First-principles data

| crystal | space group | case | functional | remark | result |
|---|---|---|---|---|---|
| Cu6 S5 Se1 | P3m1 | P = 4.5 GPa | PBE | - | density of states within about 0.4 eV of the Fermi level 0.315 states/eV per atom |
| ordered Mg0.5Cd0.5S0.75Se0.25 | Cmmm | +1% (010) biaxial strain | HSE03 | - | computed smallest direct gap 0.785 eV |
| S1 Se1 Ti1 | P63mc | - | PET-OMAD-S (machine-learned potential) | doubtful: it includes the strain energy of another functional's geometry | energy relative to the P-6m2 order with 0% unlike pairs -8.862 meV/atom |
| Ga7P4Sb3 | Cm | Cm order with 48% unlike pairs | PBE | - | formation energy -0.26 eV/atom |